First-principles data

Task: estimate the SG4 result for Pt4Cu3Sn [I4/mmm].
Answer: mean density of states in a window of roughly ±0.2 eV centred on EF 0.342 states/eV per atom

Task: estimate the HSE06 result for ZrPt4S7Se3 [P3m1].
Answer: theoretical band gap 0.21 eV